Calculations on trigonal B1 Ga2 In1 N4 [#156] with rev-vdW-DF2 yield an average electron effective mass of 0.17 m_0.
With LDA, we obtain for tetragonal ordered In₀.₇₅Al₀.₂₅P [#115] a mean atomic volume of 23.6 Å3/atom.